Calculated properties

gas-phase dissociative electron attachment e⁻ + Hf(SiH3)(OMe)3 → Hf(OMe)3⁻ + SiH3 / B2GP-PLYP-D3(BJ)//ωB97X-D3(BJ) (remark: not checked against measurements) / thermochemical threshold E_th(0 K) 2.58 eV
gas-phase dissociative electron attachment e⁻ + AlCl(NEt2) → AlCl + NEt2⁻ / ωB97M-V//ωB97X-D3(BJ) (remark: not checked against measurements) / thermochemical threshold E_th(0 K) 0.98 eV
gas-phase dissociative electron attachment e⁻ + Si(OMe)3(OPh) → Si(OMe)2(OPh) + OCH3⁻ / B2GP-PLYP-D3(BJ)//ωB97X-D3(BJ) (remark: not checked against measurements) / thermochemical threshold E_th(0 K) 3.82 eV
gas-phase electron-impact dissociative ionization RuH2(CO)4 + e⁻ → RuH2(CO)3⁺ (rearranged) + CO + 2e⁻ / ωB97M-V//ωB97X-D3(BJ) (remark: not checked against measurements; far from the other functionals) / thermochemical threshold E_th(0 K) 9.17 eV
the gas-phase ion-pair formation e⁻ + W(C6H6)(CO)2 → W(CO)2⁻ + C6H6⁺ + e⁻ / ωB97M-V//ωB97X-D3(BJ) (remark: not checked against measurements; spin-contaminated) / thermochemical threshold E_th(0 K) 11.07 eV
dissociative electron ionisation of an isolated AlFCl2 molecule into AlFCl⁺, atomic chlorine and 2 outgoing electrons / r2SCAN-D4//ωB97X-D3(BJ) (remark: not checked against measurements) / thermochemical threshold E_th(0 K) 13.23 eV
gas-phase dissociative ionization e⁻ + HfCp2H2 → HfCp2H + H⁺ + 2 e⁻ / ωB97M-V//ωB97X-D3(BJ) (remark: not checked against measurements) / thermochemical threshold E_th(0 K) 16.61 eV
gas-phase dissociative electron attachment e⁻ + Zn(NMe2) → Zn + NMe2⁻ / r2SCAN-D4//ωB97X-D3(BJ) (remark: not checked against measurements) / thermochemical threshold E_th(0 K) 0.03 eV
the gas-phase dissociative electron attachment e⁻ + TeCl(SMe) → Te(SMe) + Cl⁻ / ωB97M-V//ωB97X-D3(BJ) (remark: not checked against measurements) / thermochemical threshold E_th(0 K) -0.98 eV
dissociative electron attachment to gas-phase NbO2F yielding F⁻ and NbO2 / B2GP-PLYP-D3(BJ)//ωB97X-D3(BJ) (remark: not checked against measurements) / thermochemical threshold E_th(0 K) 2.65 eV
gas-phase ion-pair formation e⁻ + Hf(OiPr)3 → Hf(OiPr)2⁺ + OiPr⁻ + e⁻ / B2GP-PLYP-D3(BJ)//ωB97X-D3(BJ) (remark: not checked against measurements) / thermochemical threshold E_th(0 K) 9.15 eV
gas-phase dissociative electron attachment e⁻ + Cu(OH)(dmap) → Cu(OH) + dmap⁻, dmap: 1-dimethylamino-2-propoxo / B2GP-PLYP-D3(BJ)//ωB97X-D3(BJ) (remark: not checked against measurements) / thermochemical threshold E_th(0 K) 1.00 eV
dissociative electron attachment to gas-phase ZrF3Cl yielding F⁻ and ZrF2Cl / CCSD(T)//ωB97X-D3(BJ) (remark: not checked against measurements) / thermochemical threshold E_th(0 K) 3.32 eV
gas-phase dissociative ionization e⁻ + AlMe(NiPr2) → AlMe + NiPr2⁺ (rearranged) + 2 e⁻ / r2SCAN-D4//ωB97X-D3(BJ) (remark: not checked against measurements) / thermochemical threshold E_th(0 K) 7.67 eV
gas-phase dissociative ionization e⁻ + nPrSH → CH3CH2CHSH + H⁺ + 2 e⁻, parent molecule: 1-propanethiol / ωB97M-V//ωB97X-D3(BJ) (remark: not checked against measurements) / thermochemical threshold E_th(0 K) 17.42 eV
OH⁻ + Y DEA channel of gaseous Y(OH) / CCSD(T)//ωB97X-D3(BJ) (remark: not checked against measurements; an atom's spin-orbit lowering may be too small) / thermochemical threshold E_th(0 K) 3.96 eV
the gas-phase dissociative electron attachment e⁻ + TaFCl2 → TaFCl⁻ + Cl / PBE0-D3(BJ)//ωB97X-D3(BJ) (remark: not checked against measurements; a ground state's spin is unsure) / thermochemical threshold E_th(0 K) 3.52 eV
gas-phase dissociative ionization e⁻ + BMe2(OSiH3) → BMe(OSiH3) + CH3⁺ + 2 e⁻ / ωB97M-V//ωB97X-D3(BJ) (remark: not checked against measurements) / thermochemical threshold E_th(0 K) 14.16 eV
the gas-phase dissociative electron attachment e⁻ + SiH2(AsH3) → SiH(AsH3)⁻ + H / CCSD(T)//ωB97X-D3(BJ) (remark: not checked against measurements; a ground state's spin is unsure) / thermochemical threshold E_th(0 K) 2.46 eV
the gas-phase dissociative electron attachment e⁻ + (SiMe2O)3 → C6H17O3Si3 (SMILES [CH2][Si]1(C)O[Si](C)(C)O[Si](C)(C)O1) + H⁻, parent molecule: hexamethylcyclotrisiloxane / B2GP-PLYP-D3(BJ)//ωB97X-D3(BJ) (remark: not checked against measurements) / thermochemical threshold E_th(0 K) 3.74 eV
dissociative electron attachment to gas-phase SnH2Br2 yielding Br⁻ and SnH2Br / CCSD(T)//ωB97X-D3(BJ) (remark: not checked against measurements) / thermochemical threshold E_th(0 K) 0.05 eV
the gas-phase dissociative electron attachment e⁻ + InCl3(NH3) → InCl2(NH3)⁻ + Cl / ωB97M-V//ωB97X-D3(BJ) (remark: not checked against measurements) / thermochemical threshold E_th(0 K) 1.32 eV
dissociative electron ionisation of an isolated SiF2Br2 molecule into SiFBr2⁺, atomic fluorine and 2 outgoing electrons / B2GP-PLYP-D3(BJ)//ωB97X-D3(BJ) (remark: not checked against measurements) / thermochemical threshold E_th(0 K) 14.43 eV
gas-phase dissociative electron capture by Ir(O2CH)2 to give O2CH and the rearranged Ir(O2CH)⁻ anion / PBE0-D3(BJ)//ωB97X-D3(BJ) (remark: not checked against measurements; a ground state's spin is unsure) / thermochemical threshold E_th(0 K) 2.92 eV
gas-phase dissociative electron attachment e⁻ + GeCl3(OEt) → GeCl3⁻ + OEt / ωB97M-V//ωB97X-D3(BJ) (remark: not checked against measurements; a structure keeps a stray imaginary mode) / thermochemical threshold E_th(0 K) -0.30 eV
the gas-phase ion-pair formation e⁻ + Mg(iPr-amd) → Mg⁺ + iPr-amd⁻ + e⁻, iPr-amd: N,N'-diisopropylacetamidinato / PBE0-D3(BJ)//ωB97X-D3(BJ) (remark: not checked against measurements) / thermochemical threshold E_th(0 K) 8.31 eV
appearance of Cl⁺ from gaseous MoCl6 under electron impact (co-products: MoCl5 + 2 e⁻) / r2SCAN-D4//ωB97X-D3(BJ) (remark: not checked against measurements) / thermochemical threshold E_th(0 K) 14.73 eV
reaction Ni(CO)3(g) + e⁻ → Ni(CO)2⁺(g) + CO(g) + 2e⁻ / ωB97M-V//ωB97X-D3(BJ) (remark: not checked against measurements; unsure, as CCSD(T) disagrees; the double hybrid and the other functionals disagree) / thermochemical threshold E_th(0 K) 8.50 eV
gas-phase dissociative electron attachment e⁻ + Al(iBu) → Al + iBu⁻ / ωB97M-V//ωB97X-D3(BJ) (remark: not checked against measurements) / thermochemical threshold E_th(0 K) 2.80 eV
reaction SiH(NH2)(g) + e⁻ → SiH⁺(g) + NH2(g) + 2e⁻ / ωB97M-V//ωB97X-D3(BJ) (remark: not checked against measurements) / thermochemical threshold E_th(0 K) 12.31 eV
the gas-phase ion-pair formation e⁻ + PH2(SMe) → PH2⁺ + SMe⁻ + e⁻ / r2SCAN-D4//ωB97X-D3(BJ) (remark: not checked against measurements) / thermochemical threshold E_th(0 K) 11.04 eV
dissociative electron attachment to gas-phase HfF4(C2H4) yielding F⁻ and HfF3(C2H4) / ωB97M-V//ωB97X-D3(BJ) (remark: not checked against measurements) / thermochemical threshold E_th(0 K) 2.79 eV